Computed values

Crystal; Case; Functional; Nearest-neighbour Ge–Se distance, charge state +4 [Å]; Δr(Ge) from the lattice site, q = +4 [Å]; Nearest-neighbour Ge–Se distance, charge state +2 [Å]; Δr(Ge) from the lattice site, q = +2 [Å]; Nearest-neighbour Ge–Se distance, charge state 0 [Å]; Δr(Ge) from the lattice site, q = 0 [Å]
orthorhombic Sb₂Se₃; Ge at the Se position, at the 4c position, 3 × Sb at ⟨d⟩ = 2.87 Å; DD-RSH-CAM; 2.50; 1.79; 2.42; 0.60; 2.58; 0.73